Simulation summary

Pca2_1 Hf0.5Zr0.5O2 (100) slab in vacuum (6 cation layers), polar axis c, Hf and Zr in alternate planes, 1×2 cell, bare, doped with 1 Ce for Hf per 51 Å² cell, dopants in the middle layers | r²SCAN on r²SCAN+rVV10 geometries (remark: not checked against measurements) | solution energy per Ce, taking up fluorite CeO2 and giving off monoclinic HfO2 0.624 eV per Ce
isolated slab with 6 metal-atom layers built from bulk P42/nmc ZrO2 in the (101) orientation, orientation indexed to a 3.6 × 3.6 × 5.2 Å cell, clean slab, 1 substitutional Ce at Zr sites in each 45 Å² lateral cell, dopants in the middle of the slab | r²SCAN on r²SCAN+rVV10 geometries (remark: not checked against measurements) | solution energy per Ce, taking up fluorite CeO2 and giving off monoclinic ZrO2 0.354 eV per Ce | absolute value of the change in the vacuum potential jump on dopant incorporation 0.01 eV
unsupported 6-cation-layer HfO2 (001) slab cleaved from the monoclinic P21/c phase, 2×1 cell, bare, 1 Ce_Hf per 53 Å² cell, dopants in the middle layers | one-shot HSE06 on r²SCAN+rVV10 orbitals and geometries (remark: not checked against measurements) | solution energy per Ce, taking up fluorite CeO2 and giving off monoclinic HfO2 0.733 eV per Ce